Compound, Space group, Case, Method, Formation energy [eV]
CaTeO4, Pbcn, "neutral O vacancy, O-rich", DFT (r2SCAN), 2.22
ZnHfN2, "Pna21, orthorhombic", "neutral V_{Hf}, Hf-rich limit", DFT (r2SCAN), 10.06
Sc18Hf4Zn41, "P3, trigonal", "neutral V_{Hf}, Hf-rich limit", DFT (r2SCAN), 0.27
Ba3SrZr2Nb2O12, R-3, "neutral Zr vacancy, Zr-rich", DFT (r2SCAN), 0.51